First-principles data

Task: estimate the DFT-r2SCAN result for the cobalt nickel tin sulfide CoNi2Sn2S2 (C2/m, monoclinic).
Answer: calculated band gap 0.00 eV

Task: estimate the DFT-r2SCAN result for GaSiHS (Pnma, orthorhombic).
Answer: net magnetic moment μ 0.00 μB per atom

Q: What does an optimally tuned hybrid with spin-orbit coupling give for the calcium magnesium zirconium nitride CaMg2Zr3N6 (R3m, rhombohedral)?
A: The calculated band gap is 1.62 eV.

Task: estimate the DFT-r2SCAN result for HfTa2C3 (P-3m1).
Answer: formation enthalpy -0.85 eV per atom

Q: What does r2SCAN+rVV10 give for NbGeAs (P4/nmm, tetragonal)?
A: The formation enthalpy is -0.54 eV per atom.

Q: What does DFT-r2SCAN give for the nickel oxide Ni3O4 (Cmmm, orthorhombic)?
A: The volume is 9.8 Å3/atom.

Q: What does DFT-r2SCAN give for the (111) surface of MgZrAl2 (P4/mmm)?
A: The surface energy γ is 1.50 J/m^2.

Task: estimate the DFT-r2SCAN result for a (11-22)-oriented surface of MgZn2-type ZrOs2.
Answer: work function 4.39 eV